Calculations on Hf$_{3}$AlCN (space group #164) with r²SCAN yield a resistivity times mean free path along worst axis of 52.9 ×10⁻¹⁶ Ω m². With r²SCAN, we obtain for LuPdIn (space group #189) a mean Bader basin volume (Lu) of 15.4 Å³, a mean Bader basin volume (Pd) of 24.1 Å³ and a mean Bader basin volume (In) of 22.7 Å³. Calculations on Sc$_{2}$Fe$_{3}$Pt (space group #194) with HSE yield a theoretical band gap of 0.00 eV. With r²SCAN, we obtain for Al$_{5}$Se$_{8}$ (space group #216) a states at the Fermi level per eV per atom of its element (Al 3p) of 0.055 and a states at the Fermi level per eV per atom of its element (Se 4p) of 0.93. Calculations on CH$_{5}$N$_{5}$O$_{6}$PbS (space group #2) with r2SCAN+rVV10 yield a theoretical least direct gap with spin-orbit coupling of 3.15 eV. Calculations on ZnInPS (space group #160) with GW (G0W0@r2SCAN) yield a theoretical least direct gap of 1.85 eV, a quasiparticle weight at valence top of 0.77, a quasiparticle weight at conduction bottom of 0.80, a theoretical band gap with spin-orbit coupling of 1.82 eV and a theoretical least direct gap with spin-orbit coupling of 1.82 eV. With r2SCAN + spin-orbit coupling, we obtain for NaB15 (space group I212121) a valence spin splitting of 1 meV and a conduction spin splitting of 0.00 meV. With r²SCAN, we obtain for Y3Fe7B2 (space group P63/mmc) a mean Bader charge (Y) of 1.48 e, a mean Bader charge (Fe) of -0.37 e and a mean Bader charge (B) of -0.91 e.